Simulation summary

Formula & System & Method & Remark & Shortest edge of the pseudocubic cell [Å] & Middle edge of the pseudocubic cell [Å] & Longest edge of the pseudocubic cell [Å] \\
\hline
monoclinic (P21/c) ZrO2 with Ba on 3.12% of the cation sites and Nb on 6.25% of the cation sites & stress-free, one quasi-random Zr29Nb2BaO64 cell & r²SCAN+rVV10 & not checked against measurements & 5.139 & 5.246 & 5.284 \\
beryllium-doped HfO$_{2}$, monoclinic P21/c polymorph, 3.12% cation-site substitution, 1.56% of O sites vacant as compensation & in-plane cell vectors of the polar phase's (001) plane scaled by -2% biaxial strain, own orientation of lowest energy, one special quasi-random Hf$_{31}$BeO$_{63}$ cell & GGA-PBEsol & not checked against measurements & 4.932 & 5.125 & 5.335 \\
monoclinic (P21/c) HfO2 with Si on 6.25% of the cation sites & clamped to the polar phase's (001) plane at +3% biaxial strain, in its own lowest orientation, one quasi-random Hf30Si2O64 cell & r²SCAN & not checked against measurements & 5.073 & 5.147 & 5.457 \\
Y-doped tetragonal (P42/nmc) ZrO$_{2}$ with Y on 6.25% of cation sites and compensating vacancies on 1.56% of O sites & in-plane cell vectors of the polar phase's (111) plane scaled by +1% biaxial strain, own orientation of lowest energy, one special quasi-random Zr$_{30}$Y$_{2}$O$_{63}$ cell & GGA-PBEsol & not checked against measurements & 5.099 & 5.109 & 5.199 \\
Hf$_{0.5}$Zr$_{0.5}$O$_{2}$ in the tetragonal P42/nmc phase with 12.5% titanium substitution on the cation sublattice & in-plane cell vectors of the polar phase's (111) plane scaled by 0% biaxial strain, own orientation of lowest energy, one special quasi-random Hf$_{14}$Zr$_{14}$Ti$_{4}$O$_{64}$ cell & GGA-PBEsol & not checked against measurements; the tetragonal cell is distorted, and is tetragonal only on average & 5.035 & 5.037 & 5.240 \\
Al/F co-doped o-HfO$_{2}$ (nonpolar Pbcn, Al on 3.12% of cation sites, F on 1.56% of anion sites) & zero pressure, one Hf$_{31}$AlO$_{63}$F SQS & r²SCAN+rVV10 & not checked against measurements & 4.891 & 5.189 & 5.699 \\
Gd-doped tetragonal (P42/nmc) HfO$_{2}$ with Gd on 6.25% of cation sites and compensating vacancies on 1.56% of O sites & in-plane cell vectors of the polar phase's (111) plane scaled by +3% biaxial strain, own orientation of lowest energy, one special quasi-random Hf$_{30}$Gd$_{2}$O$_{63}$ cell & GGA-PBEsol & not checked against measurements; the tetragonal cell is distorted, and is tetragonal only on average & 5.119 & 5.120 & 5.228 \\
thulium-doped Hf$_{0.5}$Zr$_{0.5}$O$_{2}$, monoclinic P21/c polymorph, 18.8% cation-site substitution, 4.69% of O sites vacant as compensation & zero pressure, one Hf$_{13}$Zr$_{13}$Tm$_{6}$O$_{61}$ SQS & r²SCAN+rVV10 & not checked against measurements & 5.177 & 5.210 & 5.320 \\
polar o-Hf$_{0.5}$Zr$_{0.5}$O$_{2}$ with 6.25% of the cations replaced by La and 1.56% of the O sites left vacant as compensation & in-plane cell vectors of the polar phase's (001) plane scaled by +3% biaxial strain, own orientation of lowest energy, one special quasi-random Hf$_{15}$Zr$_{15}$La$_{2}$O$_{63}$ cell & LDA & not checked against measurements & 4.924 & 5.173 & 5.382 \\
antipolar orthorhombic (Pbca) ZrO2 with Ti on 6.25% of the cation sites & clamped to the polar phase's (001) plane at +3% biaxial strain, in its own lowest orientation, one quasi-random Zr30Ti2O64 cell & GGA-PBEsol & not checked against measurements & 4.876 & 5.181 & 5.406 \\
samarium-doped o-HfO$_{2}$ (Pbcn), dopant content 6.25% of cation sites, compensating oxygen-vacancy content 1.56% of oxygen sites & zero pressure, one Hf$_{30}$Sm$_{2}$O$_{63}$ SQS & r²SCAN+rVV10 & not checked against measurements & 4.993 & 5.193 & 5.615 \\
P42/nmc Hf$_{0.5}$Zr$_{0.5}$O$_{2}$ containing 3.12% uncompensated V_O per O site & in-plane cell vectors of the polar phase's (001) plane scaled by 0% biaxial strain, own orientation of lowest energy, one special quasi-random Hf$_{16}$Zr$_{16}$O$_{62}$ cell & LDA & not checked against measurements & 4.998 & 5.000 & 5.195 \\
non-ferroelectric orthorhombic HfO$_{2}$ with Pbcn symmetry & +2% biaxial strain relative to the polar phase's (011) plane, lowest-energy orientation for this phase & GGA-PBEsol & not checked against measurements & 4.829 & 5.333 & 5.616 \\
ZrO$_{2}$, tetragonal, S.G. P42/nmc, cation sites 6.25% Y and 6.25% Ta & in-plane cell vectors of the polar phase's (001) plane scaled by 0% biaxial strain, own orientation of lowest energy, one special quasi-random Zr$_{28}$Y$_{2}$Ta$_{2}$O$_{64}$ cell & LDA & not checked against measurements & 5.024 & 5.029 & 5.216 \\
tetragonal (P42/nmc) Hf0.5Zr0.5O2 with Al on 6.25% of the cation sites and Ta on 6.25% of the cation sites & clamped to the polar phase's (001) plane at -2% biaxial strain, in its own lowest orientation, one quasi-random Hf14Zr14Al2Ta2O64 cell & r²SCAN & not checked against measurements; the tetragonal cell is distorted, and is tetragonal only on average & 4.910 & 5.168 & 5.285 \\
Er-doped tetragonal (P42/nmc) HfO$_{2}$ with Er on 6.25% of cation sites and compensating vacancies on 1.56% of O sites & in-plane cell vectors of the polar phase's (001) plane scaled by 0% biaxial strain, own orientation of lowest energy, one special quasi-random Hf$_{30}$Er$_{2}$O$_{63}$ cell & r²SCAN+rVV10 & not checked against measurements; the tetragonal cell is distorted, and is tetragonal only on average & 5.032 & 5.079 & 5.244 \\
indium-doped HfO$_{2}$, monoclinic P21/c polymorph, 6.25% cation-site substitution, 1.56% of O sites vacant as compensation & zero pressure, one Hf$_{30}$In$_{2}$O$_{63}$ SQS & LDA & not checked against measurements & 5.061 & 5.140 & 5.229 \\
antipolar orthorhombic Pbca HfO$_{2}$ with cation fractions of 3.12% lutetium and 3.12% tantalum & zero pressure, one Hf$_{30}$LuTaO$_{64}$ SQS & r²SCAN & not checked against measurements & 5.008 & 5.065 & 5.230 \\
vacancy-compensated Sc-doped ZrO$_{2}$ in the antipolar Pbca structure, 6.25% Sc on cation sites, 1.56% V_O on O sites & in-plane cell vectors of the polar phase's (001) plane scaled by +1% biaxial strain, own orientation of lowest energy, one special quasi-random Zr$_{30}$Sc$_{2}$O$_{63}$ cell & GGA-PBEsol & not checked against measurements & 4.989 & 5.100 & 5.299 \\
tetragonal (P42/nmc) ZrO2 & clamped to the polar phase's (101) plane at +3% biaxial strain, in its own lowest orientation & r²SCAN & not checked against measurements; the tetragonal cell is distorted, and is tetragonal only on average & 5.081 & 5.224 & 5.254 \\
antipolar orthorhombic (Pbca) ZrO2 with Al on 6.25% of the cation sites and compensating vacancies on 1.56% of the O sites & clamped to the polar phase's (111) plane at -3% biaxial strain, in its own lowest orientation, one quasi-random Zr30Al2O63 cell & LDA & not checked against measurements & 4.944 & 4.988 & 5.121 \\
Ce:ZrO$_{2}$ in the antipolar Pbca phase, 6.25 cation% Ce & in-plane cell vectors of the polar phase's (111) plane scaled by -1% biaxial strain, own orientation of lowest energy, one special quasi-random Zr$_{30}$Ce$_{2}$O$_{64}$ cell & LDA & not checked against measurements & 5.009 & 5.038 & 5.204 \\
6.25 cat.% Ge-doped tetragonal ZrO$_{2}$ (P42/nmc) with 3.12% uncompensated O vacancies per O site & zero pressure, one Zr$_{30}$Ge$_{2}$O$_{62}$ SQS & r²SCAN+rVV10 & not checked against measurements & 5.082 & 5.083 & 5.191 \\
antipolar orthorhombic Pbca HfO$_{2}$ with cation fractions of 6.25% lanthanum and 3.12% molybdenum & zero pressure, one Hf$_{29}$La$_{2}$MoO$_{64}$ SQS & r²SCAN+rVV10 & not checked against measurements & 5.033 & 5.085 & 5.244 \\
Sr-doped tetragonal (P42/nmc) Hf$_{0.5}$Zr$_{0.5}$O$_{2}$ with Sr on 3.12% of cation sites and compensating vacancies on 1.56% of O sites & zero pressure, one Zr$_{16}$Hf$_{15}$SrO$_{63}$ SQS & GGA-PBEsol & not checked against measurements; the tetragonal cell is distorted, and is tetragonal only on average & 5.090 & 5.093 & 5.180 \\
La-doped tetragonal (P42/nmc) ZrO$_{2}$ with La on 6.25% of cation sites and compensating vacancies on 1.56% of O sites & in-plane cell vectors of the polar phase's (111) plane scaled by -3% biaxial strain, own orientation of lowest energy, one special quasi-random Zr$_{30}$La$_{2}$O$_{63}$ cell & LDA & not checked against measurements & 5.047 & 5.059 & 5.140 \\
antipolar orthorhombic (Pbca) HfO2 with Ca on 3.12% of the cation sites and compensating vacancies on 1.56% of the O sites & clamped to the polar phase's (111) plane at -3% biaxial strain, in its own lowest orientation, one quasi-random Hf31CaO63 cell & r²SCAN+rVV10 & not checked against measurements & 4.948 & 5.020 & 5.168 \\
monoclinic (P21/c) Hf0.5Zr0.5O2 with Ga on 6.25% of the cation sites and compensating vacancies on 1.56% of the O sites & clamped to the polar phase's (111) plane at +2% biaxial strain, in its own lowest orientation, one quasi-random Hf15Zr15Ga2O63 cell & GGA-PBEsol & not checked against measurements & 4.943 & 5.113 & 5.285 \\
tetragonal (P42/nmc) ZrO2 with Gd on 6.25% of the cation sites and compensating vacancies on 1.56% of the O sites & clamped to the polar phase's (111) plane at +1% biaxial strain, in its own lowest orientation, one quasi-random Zr30Gd2O63 cell & r²SCAN+rVV10 & not checked against measurements & 5.117 & 5.128 & 5.227 \\
tetragonal (P42/nmc) Hf0.5Zr0.5O2 with Ba on 3.12% of the cation sites and compensating vacancies on 1.56% of the O sites & clamped to the polar phase's (001) plane at +2% biaxial strain, in its own lowest orientation, one quasi-random Zr16Hf15BaO63 cell & LDA & not checked against measurements; the tetragonal cell is distorted, and is tetragonal only on average & 5.024 & 5.099 & 5.321 \\
polar orthorhombic (Pca21) ZrO2 with Ca on 3.12% of the cation sites and compensating vacancies on 1.56% of the O sites & clamped to the polar phase's (001) plane at +1% biaxial strain, in its own lowest orientation, one quasi-random Zr31CaO63 cell & LDA & not checked against measurements & 4.992 & 5.070 & 5.266 \\
P42/nmc-phase Hf$_{0.5}$Zr$_{0.5}$O$_{2}$ (tetragonal) & zero pressure, one Hf$_{16}$Zr$_{16}$O$_{64}$ SQS & GGA-PBEsol & - & 5.057 & 5.057 & 5.173 \\